{"formula": "KGaTe₂", "sg": "No. 122", "xc": "MN15", "calculated minimum direct band gap [eV]": 3.111}
{"formula": "wurtzite-derived β-CuGaO₂", "case": "uniaxial strain ε = -1.6% along [001]", "xc": "mBEEF", "median optical excitation energy [eV]": 4.845}
{"formula": "C4H4N6S5", "sg": "P21/c", "xc": "HISS+SOC", "calculated minimum direct band gap [eV]": 2.201, "hole effective mass (harmonic mean over directions) [m₀]": 2.389}
{"formula": "Sc₂ZnAl", "sg": "No. 123", "xc": "HSE12", "mean atomic volume [Å3/atom]": 19.0}
{"formula": "ZnSnGePAs", "sg": "No. 1", "case": "+2% biaxial strain parallel to (001)", "xc": "PBEsol", "mean atomic volume [Å3/atom]": 22.1}
{"formula": "Ta₂TiSi₃C₆", "sg": "No. 156", "case": "+3% biaxial strain in (11-20), no Poisson relaxation", "xc": "HSEsol", "calculated band gap [eV]": 0.00}
{"formula": "Ag₂CuPO₄", "sg": "No. 1", "case": "uniaxial strain ε = -1.6% along [001]", "xc": "LAK", "calculated band gap [eV]": 0.65}
{"formula": "V₂PdNi₃", "sg": "No. 123", "xc": "r²SCAN", "mean atomic volume [Å3/atom]": 12.0}
{"formula": "Ti₂BiAs", "sg": "No. 166", "xc": "PBEsol", "mean atomic volume [Å3/atom]": 19.6}
{"formula": "Pb₂Ge₂SSe₃", "sg": "No. 65", "xc": "r²SCAN", "ρ_calc [g/cm³]": 6.745, "average nearest-neighbor distance [Å]": 2.904, "unit-cell edge length a [Å]": 8.312, "b-axis lattice constant [Å]": 11.84, "unit-cell edge length c [Å]": 4.147, "avg. NN distance at the Pb site (6 neighbors) [Å]": 2.944}
{"formula": "CaSn2Te3", "sg": "P-3m1", "xc": "PET-OMat-S (machine-learned potential)", "remark": "without LO-TO splitting", "highest phonon wavenumber at q = 0 (without LO–TO splitting) [cm-1]": 174}
{"formula": "Co₄Ni₅In", "sg": "No. 123", "xc": "r²SCAN", "enthalpy of formation [eV per atom]": 0.10}
{"formula": "ZrPt₆Ag", "sg": "No. 123", "case": "+2.4% biaxial strain parallel to (001)", "xc": "PBEsol", "N(E) within ~0.2 eV of EF [states/eV per atom]": 0.916, "E_strained − E_unstrained [meV atom⁻¹]": 14.05, "mean biaxial stress (tension positive) [GPa]": 5.624}
{"formula": "Fe₃Co", "sg": "No. 71", "experiment": "Fe3Co (phase not stated): saturation moment per atom = 2.5 μB (approximate peak value of Fe-Co alloys near this composition)", "xc": "PBEsol", "net spin moment [μB per atom]": 2.33}
{"formula": "MgInAsSe", "sg": "R3m", "xc": "PBEsol", "remark": "without LO-TO splitting", "highest phonon wavenumber at q = 0 (without LO–TO splitting) [cm-1]": 280}
{"formula": "WTiSi₂C₄", "sg": "No. 156", "case": "P3m1 ordering, 30% unlike pairs", "xc": "rSCAN", "remark": "doubtful: it includes the strain energy of another functional's geometry", "total energy minus that of the P3m1 configuration in which 20% of pairs are unlike [meV atom⁻¹]": 39.08}
{"formula": "Ca3PdGa3Ge2", "sg": "P-62m", "case": "+2% biaxial strain in the (0001) plane", "xc": "PBEsol", "mean atomic volume [Å3/atom]": 20.3}
{"formula": "Ag₂HgSiS₂Se₂", "sg": "No. 42", "xc": "LDA", "lowest Γ-point phonon frequency excluding acoustic modes (imaginary reported as negative) [cm-1]": 16.44}
{"formula": "Hf₂PtNiSi₂", "sg": "No. 160", "xc": "r²SCAN", "enthalpy of formation [eV per atom]": -0.97}
{"formula": "Zr3CN2", "sg": "P63/mmc", "xc": "WC", "remark": "doubtful: it includes the strain energy of another functional's geometry", "configurational energy (P-6m2 ordering taken as zero) [meV atom⁻¹]": -4.383}
{"formula": "In3GaNAs3", "sg": "R3m", "case": "at 4 GPa", "xc": "r²SCAN", "mean atomic volume [Å3/atom]": 22.8}
{"formula": "Mg₄ZnS₅", "sg": "No. 166", "xc": "MN15", "strong-absorption edge at α = 10 × 10⁴ cm⁻¹ [eV]": 6.664, "reflectance at 589 nm [%]": 13.43, "refractive index at 589 nm": 2.157, "optical extinction coefficient at a wavelength of 589 nm": 0.000, "refractive index at 193 nm": 2.897, "optical extinction coefficient at a wavelength of 193 nm": 0.047}
{"formula": "BaAuP", "sg": "P-6m2", "case": "+1.5% uniaxial strain along [0001]", "xc": "HLE17", "calculated band gap [eV]": 0.00}
{"formula": "In₃Al₂P₄As", "sg": "No. 44", "xc": "HSE06", "calculated band gap [eV]": 1.98}